Calculated properties

| Compound | Space group | Case | Theory | Remark | Result |
|---|---|---|---|---|---|
| Be2Cd2Zn3S7 | #8 | neutral Zn on the Be site (Zn_Be) (site 1 of 2), calculated in a cell of 42 atoms | SCAN+rVV10 | - | calculated widest gap near the Fermi level 2.529 eV; calculated gap between filled and empty levels 2.529 eV |
| ZrTa5Mo6 | #71 | - | PET-OMat-S (machine-learned potential) | - | shear modulus (Hill average) 50.42 GPa; Young's modulus (Hill average) 139.9 GPa; Poisson's ratio (Hill average) 0.387; longitudinal speed of sound in a polycrystal 4.643 km/s; transverse speed of sound in a polycrystal 1.991 km/s; elastic Debye temperature 260.0 K |
| CsCl2 | I4/mmm | neutral H interstitial, 30-atom cell, Cl-rich | DFT (LDA) | doubtful: it includes the strain energy of another functional's geometry | formation energy 2.22 eV |
| Ag3Al(11-20) slab | #187 | 7.2 Å thick film | hybrid DFT (HSE06) | doubtful: it includes the strain energy of another functional's geometry | surface energy 0.93 J/m2 |
| ScTl5S4 | #12 | 2D form, 1 ML | rVV10 | doubtful: the gap is so narrow that the bands may be inverted | hole mass (harmonic mean over directions) 0.283 m_e |
| Zr4NiZn3 | P4/mmm | Cd substituting for Zn (site 2 of 2), 1 in 12 | hybrid DFT (HSE06) | doubtful: the cells may differ in a second way, such as a distortion that only some of them made, so their differences needn't come from the stated change | density of states within about 0.4 eV of the Fermi level 0.555 states/eV per atom |
| Cd5Zn3Se8 | P3m1 | neutral Se vacancy (site 4 of 8), 48-atom cell, from the pure elements | DFT-PBEsol | - | formation energy 2.41 eV |
| GdAl2Si2(11-20) slab | #164 | 4.2 Å thick film | r2SCAN+SOC | - | work function 3.94 eV |